## Ir2Fe3 (I4/mmm, #139)
r2SCAN results
mass per unit volume: 13.96 g/cm^3
formation energy ΔEcp relative to the most competing phases: 30 meV atom⁻¹
cohesive energy: 5.80 eV atom⁻¹
density of states at the Fermi energy: 0.35 per eV per atom

## Al2ScB6 (P6/mmm, #191)
r²SCAN+rVV10 results
mass per unit volume: 3.40 g/cm^3
formation energy ΔEcp relative to the most competing phases: 33 meV atom⁻¹
cohesive energy: 5.86 eV atom⁻¹
density of states at the Fermi energy: 0.16 per eV per atom

## YAuAl (Pnma)
r2SCAN results
mass per unit volume: 8.36 g/cm^3
formation energy ΔEcp relative to the most competing phases: -60 meV atom⁻¹
cohesive energy: 4.59 eV atom⁻¹
density of states at the Fermi energy: 0.50 per eV per atom

## BiNiHf (Pmma, #51)
r2SCAN results
mass per unit volume: 11.06 g/cm^3
formation energy ΔEcp relative to the most competing phases: -56 meV atom⁻¹
cohesive energy: 4.85 eV atom⁻¹
density of states at the Fermi energy: 0.50 per eV per atom

## TaWMo (Fmm2)
r2SCAN results
mass per unit volume: 15.55 g/cm^3
formation energy ΔEcp relative to the most competing phases: 82 meV atom⁻¹
cohesive energy: 7.26 eV atom⁻¹
density of states at the Fermi energy: 0.45 per eV per atom

## Ag16Cd8IrSi7O32 (P1)
r2SCAN results
mass per unit volume: 6.70 g/cm^3
formation energy ΔEcp relative to the most competing phases: 102 meV atom⁻¹
cohesive energy: 4.23 eV atom⁻¹
density of states at the Fermi energy: 0.07 per eV per atom

## SrPd2In (Pnma)
r²SCAN+rVV10 results
mass per unit volume: 7.66 g/cm^3
formation energy ΔEcp relative to the most competing phases: 49 meV atom⁻¹
cohesive energy: 4.02 eV atom⁻¹
density of states at the Fermi energy: 0.43 per eV per atom

## VO2(M1) (P21/c)
r²SCAN+U results
mass per unit volume: 4.64 g/cm^3
measured: density 4.65 g/cm³ (monoclinic, X-ray density)

## Sm3InS6 (Cmc21)
r2SCAN results
mass per unit volume: 5.06 g/cm^3
formation energy ΔEcp relative to the most competing phases: 13 meV atom⁻¹

## SnBi2Se4 (R-3m, #166)
optB86b-vdW results
mass per unit volume: 7.11 g/cm^3
formation energy ΔEcp relative to the most competing phases: -1 meV atom⁻¹

## AlTa7 (Pm-3, #200)
r2SCAN results
mass per unit volume: 15.05 g/cm^3
cohesive energy: 7.51 eV atom⁻¹
density of states at the Fermi energy: 0.707 per eV per atom

## In14Co7Zr9 (Fm-3m, #225)
r²SCAN+rVV10 results
mass per unit volume: 8.16 g/cm^3
formation energy ΔEcp relative to the most competing phases: 22 meV atom⁻¹
cohesive energy: 4.55 eV atom⁻¹
density of states at the Fermi energy: 0.26 per eV per atom

## In7YSe20 (Cm, #8)
r²SCAN+rVV10 results
mass per unit volume: 5.25 g/cm^3
formation energy ΔEcp relative to the most competing phases: 83 meV atom⁻¹
cohesive energy: 3.28 eV atom⁻¹

## IrLiGe4 (I4/mcm, #140)
r²SCAN+rVV10 results
mass per unit volume: 8.68 g/cm^3
formation energy ΔEcp relative to the most competing phases: 7 meV atom⁻¹
cohesive energy: 4.50 eV atom⁻¹
density of states at the Fermi energy: 0.14 per eV per atom

## Ta3Si2 (P4/mbm, #127)
r2SCAN results
mass per unit volume: 12.74 g/cm^3
formation energy ΔEcp relative to the most competing phases: 44 meV atom⁻¹
cohesive energy: 7.25 eV atom⁻¹
density of states at the Fermi energy: 0.57 per eV per atom

## Ag5Pt4 (I4/mmm, #139)
r2SCAN results
mass per unit volume: 14.97 g/cm^3
formation energy ΔEcp relative to the most competing phases: 75 meV atom⁻¹
cohesive energy: 4.12 eV atom⁻¹
density of states at the Fermi energy: 0.48 per eV per atom